Relaxed structures from a DFT study of the reaction O-Ni(C5H5)* + H2O → O-Ni(OH)* + CpH (co-reactant's ligand exchange; following O-H* + NiCp2 → O-Ni(C5H5)* + CpH; the grafted Ni is bonded to one O of the surface) on α-cristobalite SiO2(101) with 4.9 single silanols per nm²

They can include metastable forms and reference structures, such as a clean host or a free molecule. Learned potentials proposed many of the starting structures, and made any amorphous part.

A slab (C5H20NiO64Si32, net moment 2 μB), relaxed in r2SCAN+rVV10 with the first 40 atoms held:
122
Lattice="12.8567 0 0 -2.0524 12.6918 0 0 0 25" pbc="T T F"
H 7.08 2.814 6
H 3.353 5.987 6
H -0.375 9.16 6
H 8.755 12.333 6
H 1.73 0.184 6.474
H 10.859 3.357 6.474
H 7.132 6.53 6.474
H 3.405 9.703 6.474
O 5.86 1.102 7.332
O 2.133 4.275 7.332
O 11.262 7.448 7.332
O 7.535 10.621 7.332
Si 6.589 2.542 7.355
Si 2.862 5.715 7.355
Si -0.866 8.888 7.355
Si 8.264 12.061 7.355
Si 2.254 0.294 7.843
O 9.266 0.518 7.774
Si 11.383 3.467 7.843
O 5.539 3.691 7.774
Si 7.656 6.64 7.843
O 1.812 6.864 7.774
Si 3.929 9.813 7.843
O 10.942 10.037 7.774
O 0 2.816 7.898
O 9.129 5.989 7.898
O 5.402 9.162 7.898
O 1.675 12.335 7.898
Si 5.232 0.017 8.345
O 2.383 1.84 8.29
Si 1.505 3.19 8.345
O 11.512 5.013 8.29
Si 10.634 6.363 8.345
O 7.785 8.186 8.29
Si 6.907 9.536 8.345
O 4.058 11.358 8.29
O 7.806 2.577 8.414
O 4.078 5.75 8.414
O 0.351 8.923 8.414
O 9.48 12.096 8.414
Si 9.102 1.716 8.862
O 10.406 2.673 8.863
Si 5.378 4.893 8.852
O 6.68 5.848 8.865
Si 1.653 8.067 8.854
O 2.954 9.021 8.864
Si 10.778 11.239 8.854
O -0.776 12.193 8.863
O 5.252 0.665 9.819
O 1.515 3.825 9.828
O 10.646 6.998 9.827
O 6.941 10.194 9.809
O 8.899 1.154 10.363
O 5.18 4.339 10.358
O 1.479 7.506 10.364
O 10.582 10.671 10.356
O -0.001 2.204 11.248
O 5.42 8.567 11.19
Si 6.213 9.992 11.226
O 1.67 11.739 11.209
Si 4.567 0.437 11.256
Si 0.821 3.602 11.262
O 9.177 5.347 11.256
Si 9.959 6.767 11.263
O 5.206 11.207 11.502
O 3.571 1.676 11.565
O -0.167 4.841 11.579
O 8.941 7.981 11.579
Si 9.312 1.344 11.922
Si 5.62 4.574 11.899
Si 1.901 7.759 11.908
Si 11.015 10.902 11.9
O 10.8 0.77 12.18
O 7.086 3.981 12.187
O 3.376 7.186 12.235
O -0.37 10.311 12.186
O 9.426 2.917 12.298
O 5.732 6.151 12.251
Si 4.937 7.546 12.346
O 1.998 9.329 12.262
O -1.739 12.47 12.266
O 5.692 0.412 12.406
Si 12.344 1.16 12.389
O 1.97 3.607 12.401
Si 8.644 4.32 12.403
O 11.115 6.801 12.398
O 7.37 9.977 12.359
Si 1.177 10.716 12.37
Si 3.314 2.765 12.734
Si -0.412 5.945 12.74
Si 8.684 9.112 12.712
O 4.549 3.809 12.839
O 0.843 6.966 12.844
O 9.957 10.101 12.833
Si 4.952 12.198 12.786
O 8.266 0.545 12.853
O -0.26 1.85 13.848
O 5.28 8.268 13.792
O 1.435 11.423 13.819
O 8.889 5.025 13.855
H 6.229 8.285 14.021
O 2.993 2.009 14.141
O 8.281 8.37 14.115
H 2.368 11.427 14.095
O 4.648 11.367 14.094
H 3.335 1.113 14.242
H 0.649 1.801 14.173
H 9.797 4.982 14.187
O -0.742 5.202 14.152
H -0.398 4.311 14.278
H 8.652 7.494 14.275
Ni 4.317 9.813 15.06
H 1.618 8.843 15.429
H 3.653 7.151 15.871
C 2.521 9.066 15.977
C 3.587 8.167 16.23
C 2.845 10.313 16.592
H 2.239 11.206 16.568
C 4.594 8.863 16.95
C 4.121 10.189 17.185
H 5.54 8.458 17.277
H 4.669 10.976 17.681

A slab (C5H20NiO64Si32, net moment 2 μB), relaxed in r2SCAN+rVV10 with the first 40 atoms held:
122
Lattice="12.8567 0 0 -2.0524 12.6918 0 0 0 25" pbc="T T F"
H 7.08 2.814 6
H 3.353 5.987 6
H -0.375 9.16 6
H 8.755 12.333 6
H 1.73 0.184 6.474
H 10.859 3.357 6.474
H 7.132 6.53 6.474
H 3.405 9.703 6.474
O 5.86 1.102 7.332
O 2.133 4.275 7.332
O 11.262 7.448 7.332
O 7.535 10.621 7.332
Si 6.589 2.542 7.355
Si 2.862 5.715 7.355
Si -0.866 8.888 7.355
Si 8.264 12.061 7.355
Si 2.254 0.294 7.843
O 9.266 0.518 7.774
Si 11.383 3.467 7.843
O 5.539 3.691 7.774
Si 7.656 6.64 7.843
O 1.812 6.864 7.774
Si 3.929 9.813 7.843
O 10.942 10.037 7.774
O 0 2.816 7.898
O 9.129 5.989 7.898
O 5.402 9.162 7.898
O 1.675 12.335 7.898
Si 5.232 0.017 8.345
O 2.383 1.84 8.29
Si 1.505 3.19 8.345
O 11.512 5.013 8.29
Si 10.634 6.363 8.345
O 7.785 8.186 8.29
Si 6.907 9.536 8.345
O 4.058 11.358 8.29
O 7.806 2.577 8.414
O 4.078 5.75 8.414
O 0.351 8.923 8.414
O 9.48 12.096 8.414
Si 1.646 8.065 8.85
Si 9.107 1.72 8.851
O 10.408 2.676 8.863
Si 5.377 4.894 8.858
O 6.681 5.846 8.864
O 2.954 9.014 8.866
Si 10.782 11.239 8.85
O -0.775 12.196 8.863
O 5.263 0.642 9.832
O 1.531 3.829 9.824
O 10.647 7.001 9.825
O 6.938 10.151 9.836
O 8.928 1.144 10.349
O 1.396 7.498 10.34
O 5.178 4.349 10.367
O 10.603 10.668 10.351
O 0.047 2.173 11.223
O 1.751 11.648 11.225
Si 4.594 0.373 11.271
Si 0.852 3.58 11.259
O 9.191 5.353 11.26
Si 9.984 6.766 11.273
O 5.461 8.51 11.273
Si 6.271 9.915 11.283
O 3.572 1.58 11.603
O -0.159 4.788 11.598
O 8.977 7.981 11.609
O 5.264 11.138 11.594
Si 9.381 1.364 11.887
Si 5.639 4.534 11.912
Si 1.912 7.669 11.863
Si 11.076 10.891 11.883
O 3.379 7.024 12.002
O 7.115 3.927 12.136
O -0.318 10.266 12.146
O 10.852 0.752 12.163
O 9.496 2.93 12.263
O 2.056 9.229 12.274
O -1.661 12.46 12.252
O 5.729 0.359 12.42
Si 12.403 1.137 12.369
O 2.008 3.567 12.39
Si 8.66 4.307 12.386
O 5.736 6.088 12.35
O 11.153 6.776 12.388
Si 4.889 7.463 12.377
O 7.422 9.911 12.422
Si 1.237 10.618 12.372
Si 3.333 2.706 12.743
O 8.32 0.592 12.825
O 4.595 3.71 12.837
Si -0.394 5.904 12.751
O 0.883 6.893 12.841
Si 8.778 9.095 12.773
O 10.005 10.147 12.834
Si 5.032 12.227 12.781
O -0.225 1.82 13.835
O 1.473 11.309 13.833
O 8.843 4.971 13.86
O 5.027 8.105 13.861
H 4.869 9.051 13.969
H 0.684 1.789 14.165
O 2.981 1.977 14.16
H 9.752 5.09 14.167
O -0.743 5.173 14.163
O 8.692 8.407 14.236
H 2.378 11.262 14.171
O 4.837 11.469 14.184
H 3.329 1.087 14.288
H -0.414 4.277 14.29
H 8.248 7.555 14.295
H 8.795 11.747 14.637
H 9.643 1.291 15.508
Ni 6.074 11.553 15.497
C 8.18 11.831 15.521
C 9.595 0.322 15.983
H 8.108 9.732 16.261
C 7.81 10.761 16.384
C 6.775 12.68 17.133
C 6.943 11.287 17.382
H 8.207 0.665 17.699
H 6.473 10.725 18.175

A slab (H16NiO65Si32), relaxed in r2SCAN+rVV10 with the first 40 atoms held:
114
Lattice="12.8567 0 0 -2.0524 12.6918 0 0 0 25" pbc="T T F"
H 7.08 2.814 6
H 3.353 5.987 6
H -0.375 9.16 6
H 8.755 12.333 6
H 1.73 0.184 6.474
H 10.859 3.357 6.474
H 7.132 6.53 6.474
H 3.405 9.703 6.474
O 5.86 1.102 7.332
O 2.133 4.275 7.332
O 11.262 7.448 7.332
O 7.535 10.621 7.332
Si 6.589 2.542 7.355
Si 2.862 5.715 7.355
Si -0.866 8.888 7.355
Si 8.264 12.061 7.355
Si 2.254 0.294 7.843
O 9.266 0.518 7.774
Si 11.383 3.467 7.843
O 5.539 3.691 7.774
Si 7.656 6.64 7.843
O 1.812 6.864 7.774
Si 3.929 9.813 7.843
O 10.942 10.037 7.774
O 0 2.816 7.898
O 9.129 5.989 7.898
O 5.402 9.162 7.898
O 1.675 12.335 7.898
Si 5.232 0.017 8.345
O 2.383 1.84 8.29
Si 1.505 3.19 8.345
O 11.512 5.013 8.29
Si 10.634 6.363 8.345
O 7.785 8.186 8.29
Si 6.907 9.536 8.345
O 4.058 11.358 8.29
O 7.806 2.577 8.414
O 4.078 5.75 8.414
O 0.351 8.923 8.414
O 9.48 12.096 8.414
Si 9.109 1.723 8.849
Si 1.643 8.062 8.847
Si 10.782 11.24 8.848
O 10.406 2.683 8.858
Si 5.377 4.892 8.858
O 6.677 5.852 8.862
O 2.956 9.009 8.868
O -0.774 12.194 8.864
O 1.538 3.85 9.813
O 10.594 7.046 9.819
O 5.284 0.617 9.852
O 6.955 10.087 9.851
O 8.963 1.142 10.341
O 1.357 7.479 10.32
O 5.204 4.318 10.356
O 10.602 10.667 10.352
O 0.08 2.191 11.212
Si 4.658 0.375 11.325
Si 0.877 3.599 11.256
O 9.167 5.427 11.282
Si 9.986 6.814 11.292
Si 6.231 10.024 11.275
O 1.79 11.666 11.281
O 5.306 11.317 11.426
O -0.144 4.8 11.602
O 5.503 8.627 11.572
O 3.656 1.604 11.651
O 8.974 8.026 11.736
O 3.415 6.991 11.839
Si 1.946 7.643 11.818
Si 9.434 1.407 11.869
Si 5.683 4.552 11.89
Si -1.71 10.919 11.858
O 10.898 0.773 12.146
O 7.153 3.93 12.135
O -0.272 10.252 12.101
O 9.572 2.986 12.18
O 5.803 6.122 12.246
O 2.104 9.202 12.209
O -1.601 12.482 12.212
Si 12.448 1.153 12.361
O 2.045 3.588 12.371
Si 8.693 4.324 12.384
O 11.19 6.827 12.366
O 7.475 10.204 12.372
Si 1.287 10.581 12.376
O 5.767 0.335 12.512
Si 4.849 7.416 12.466
Si -0.368 5.931 12.741
Si 8.786 9.265 12.732
O 8.355 0.69 12.815
Si 3.379 2.756 12.756
O 4.632 3.772 12.843
O 0.933 6.885 12.831
Si 5.13 12.253 12.772
O 10.085 10.182 12.851
O -0.159 1.819 13.825
O 8.909 4.947 13.869
O 1.482 11.177 13.876
O 4.619 7.76 14
O 5.193 11.309 14.053
H 0.752 1.786 14.152
O 2.998 2.082 14.19
H 9.818 4.956 14.198
O -0.762 5.232 14.157
O 8.224 8.876 14.239
Ni 6.592 10.091 14.228
H 2.349 11.032 14.271
H -0.345 4.391 14.374
H 3.509 1.32 14.478
H 8.255 8.014 14.666
H 5.116 8.313 14.659
O 5.9 9.358 15.694
H 5.186 9.932 15.998

A slab (H16NiO65Si32, net moment 2 μB), relaxed in r2SCAN+rVV10 with the first 40 atoms held:
114
Lattice="12.8567 0 0 -2.0524 12.6918 0 0 0 25" pbc="T T F"
H 7.08 2.814 6
H 3.353 5.987 6
H -0.375 9.16 6
H 8.755 12.333 6
H 1.73 0.184 6.474
H 10.859 3.357 6.474
H 7.132 6.53 6.474
H 3.405 9.703 6.474
O 5.86 1.102 7.332
O 2.133 4.275 7.332
O 11.262 7.448 7.332
O 7.535 10.621 7.332
Si 6.589 2.542 7.355
Si 2.862 5.715 7.355
Si -0.866 8.888 7.355
Si 8.264 12.061 7.355
Si 2.254 0.294 7.843
O 9.266 0.518 7.774
Si 11.383 3.467 7.843
O 5.539 3.691 7.774
Si 7.656 6.64 7.843
O 1.812 6.864 7.774
Si 3.929 9.813 7.843
O 10.942 10.037 7.774
O 0 2.816 7.898
O 9.129 5.989 7.898
O 5.402 9.162 7.898
O 1.675 12.335 7.898
Si 5.232 0.017 8.345
O 2.383 1.84 8.29
Si 1.505 3.19 8.345
O 11.512 5.013 8.29
Si 10.634 6.363 8.345
O 7.785 8.186 8.29
Si 6.907 9.536 8.345
O 4.058 11.358 8.29
O 7.806 2.577 8.414
O 4.078 5.75 8.414
O 0.351 8.923 8.414
O 9.48 12.096 8.414
Si 9.109 1.723 8.846
Si 1.641 8.061 8.846
Si 10.784 11.241 8.844
O 10.406 2.683 8.859
Si 5.377 4.89 8.855
O 6.676 5.852 8.863
O 2.955 9.007 8.868
O -0.774 12.196 8.864
O 1.545 3.85 9.812
O 10.596 7.041 9.822
O 5.284 0.607 9.855
O 6.957 10.088 9.86
O 8.962 1.136 10.336
O 5.202 4.297 10.346
O 1.333 7.475 10.314
O 10.61 10.663 10.342
O 0.089 2.174 11.194
Si 4.661 0.35 11.327
Si 0.885 3.582 11.252
O 9.176 5.402 11.269
Si 9.992 6.79 11.295
Si 6.226 9.969 11.284
O 1.803 11.635 11.282
O 5.467 8.568 11.473
O 5.312 11.261 11.499
O -0.144 4.773 11.603
O 3.646 1.568 11.655
O 3.391 6.945 11.801
Si 1.93 7.617 11.81
O 8.983 7.99 11.763
Si -1.713 10.914 11.85
Si 9.443 1.396 11.859
Si 5.688 4.516 11.879
O 10.906 0.755 12.129
O 7.161 3.901 12.117
O -0.279 10.238 12.105
O 9.59 2.973 12.179
O 5.8 6.087 12.233
O 2.095 9.172 12.214
O -1.586 12.476 12.207
Si 12.455 1.141 12.346
O 2.051 3.566 12.368
Si 8.698 4.305 12.374
O 11.195 6.794 12.372
Si 4.832 7.376 12.397
Si 1.283 10.556 12.377
O 5.774 0.324 12.508
O 7.411 10.047 12.451
Si -0.367 5.897 12.747
O 8.366 0.685 12.808
Si 3.38 2.727 12.755
O 4.641 3.734 12.834
O 0.931 6.856 12.833
Si 8.802 9.213 12.782
O 10.05 10.207 12.82
Si 5.136 12.251 12.807
O -0.161 1.818 13.808
O 8.897 4.933 13.859
O 4.593 7.79 13.915
O 1.479 11.156 13.876
H 0.747 1.781 14.142
O 5.211 11.394 14.139
O 2.998 2.064 14.194
H 9.802 4.946 14.198
O -0.751 5.189 14.16
H -0.371 4.323 14.343
O 8.437 8.852 14.341
H 2.351 11.031 14.267
Ni 6.605 10.143 14.426
H 3.502 1.297 14.48
H 5.227 8.114 14.603
H 8.321 7.964 14.691
O 6.014 9.027 15.737
H 5.177 9.343 16.097

A slab (H16NiO65Si32, net moment 2 μB), relaxed in r2SCAN+rVV10 with the first 40 atoms held:
114
Lattice="12.8567 0 0 -2.0524 12.6918 0 0 0 25" pbc="T T F"
H 7.08 2.814 6
H 3.353 5.987 6
H -0.375 9.16 6
H 8.755 12.333 6
H 1.73 0.184 6.474
H 10.859 3.357 6.474
H 7.132 6.53 6.474
H 3.405 9.703 6.474
O 5.86 1.102 7.332
O 2.133 4.275 7.332
O 11.262 7.448 7.332
O 7.535 10.621 7.332
Si 6.589 2.542 7.355
Si 2.862 5.715 7.355
Si -0.866 8.888 7.355
Si 8.264 12.061 7.355
Si 2.254 0.294 7.843
O 9.266 0.518 7.774
Si 11.383 3.467 7.843
O 5.539 3.691 7.774
Si 7.656 6.64 7.843
O 1.812 6.864 7.774
Si 3.929 9.813 7.843
O 10.942 10.037 7.774
O 0 2.816 7.898
O 9.129 5.989 7.898
O 5.402 9.162 7.898
O 1.675 12.335 7.898
Si 5.232 0.017 8.345
O 2.383 1.84 8.29
Si 1.505 3.19 8.345
O 11.512 5.013 8.29
Si 10.634 6.363 8.345
O 7.785 8.186 8.29
Si 6.907 9.536 8.345
O 4.058 11.358 8.29
O 7.806 2.577 8.414
O 4.078 5.75 8.414
O 0.351 8.923 8.414
O 9.48 12.096 8.414
Si 1.649 8.067 8.846
Si 9.104 1.72 8.859
O 10.408 2.673 8.863
Si 5.375 4.893 8.85
O 6.678 5.848 8.867
O 2.957 9.016 8.865
Si 10.781 11.238 8.855
O -0.775 12.194 8.862
O 5.267 0.658 9.823
O 1.507 3.828 9.828
O 10.675 6.986 9.828
O 6.959 10.137 9.84
O 1.434 7.501 10.342
O 8.899 1.174 10.366
O 5.144 4.346 10.353
O 10.6 10.661 10.352
O 1.739 11.683 11.209
Si 4.59 0.402 11.26
O 0.057 2.187 11.278
Si 0.851 3.599 11.284
O 9.173 5.367 11.265
Si 10.005 6.759 11.272
O 5.445 8.549 11.306
Si 6.287 9.944 11.284
O 3.577 1.612 11.593
O -0.148 4.817 11.632
O 9.011 7.998 11.565
O 5.295 11.181 11.553
Si 9.366 1.375 11.908
Si 5.643 4.504 11.882
Si 1.915 7.717 11.868
Si 11.064 10.885 11.89
O 10.836 0.749 12.123
O 7.116 3.893 12.053
O 3.383 7.066 12.073
O -0.317 10.276 12.144
O 2.078 9.28 12.247
O 9.479 2.936 12.314
O 5.757 6.074 12.315
Si 4.914 7.441 12.34
O -1.686 12.452 12.251
O 5.731 0.386 12.404
Si 12.378 1.131 12.393
O 2.033 3.601 12.387
Si 8.644 4.315 12.385
O 11.143 6.746 12.415
O 7.416 9.902 12.444
Si 1.231 10.654 12.359
Si 3.337 2.722 12.75
O 4.61 3.723 12.846
Si -0.362 5.934 12.796
O 0.879 6.971 12.841
Si 8.779 9.06 12.767
O 10.01 10.108 12.837
Si 5.023 12.242 12.76
O 8.317 0.587 12.854
O 1.473 11.348 13.818
O 12.528 1.769 13.876
O 8.838 4.941 13.866
O 5.118 8.1 13.866
H 8.783 5.897 14
O 8.596 8.199 14.12
H 2.392 11.353 14.119
O 4.757 11.421 14.118
H 0.564 1.938 14.201
O 3.011 1.99 14.164
H 3.276 1.068 14.257
O -0.452 5.279 14.267
H 11.742 4.6 14.42
H 5.554 7.522 14.508
H 7.95 8.505 14.803
Ni 5.451 9.924 14.794
O 6.653 8.987 15.759
H 6.968 9.394 16.571
